Calculated properties

Q: What does PBEsol give for Pb substituting for In (site 2 of 2) in In2GaP3 (space group P21) (1 in 8)?
A: The substitutional energy is 1.45 eV.

Task: estimate the r²SCAN+rVV10 result for monoclinic OsBa2HO6 (space group Cm) (remark: not the ground state).
Answer: maximum spin magnetic moment on a single atom 0.434 μB

Q: What does LDA give for the (010) surface of InGaAsSb (space group Cm) (6.5 Å film)?
A: The E_vac − E_CBM is 4.71 eV.

Task: estimate the PBEsol+D3(BJ) result for Mg2CdZn2Te5 (space group P1).
Answer: theoretical width of the largest electronic gap close to EF 1.160 eV and theoretical energy gap between occupied and unoccupied states 1.160 eV

Task: estimate the N12 result for monoclinic Al3Ga2Sb4P (space group Cm).
Answer: mixing energy relative to Ga2Al3Sb5 and Ga2Al3P5 in the Cm structure 37.39 meV atom⁻¹

Task: estimate the HSE06 result for a (100) film of Fe3Ir (about 8 Å thick ({0001} on the underlying hexagonal axes), with Mn for the outermost Fe) (remark: doubtful).
Answer: work function φ 4.63 eV

Task: estimate the PBEsol result for neutral H in an interstitial position (H_i) in monoclinic Sc8C2O (space group C2/m) (supercell of 33 atoms).
Answer: density of states within about 0.4 eV of the Fermi energy 1.012 states/eV per atom

Task: estimate the r2SCAN result for a substitutional Ti impurity at the Ga site (TiGa) (site 1 of 2) in hexagonal gallium(III) sulfide (1/12 substitution).
Answer: substitutional energy -1.11 eV